α-cristobalite SiO2(101) slab bearing 4.9 single silanols (≡Si-OH) per square nanometer of surface, band of the O-H stretch of weakly hydrogen-bonded OH bonded to Si (the higher in wavenumber of 2 such; 3 modes per cell) at the reacting site before the step O-H* + Si(nPr)(OMe)3 → O-Si(nPr)(OMe)2* + MeOH, 1.6 nm² cell / rev-vdW-DF2 (remark: such values missed their lab check in r2SCAN+rVV10) / mean harmonic wavenumber weighted by IR intensity 3622 1/cm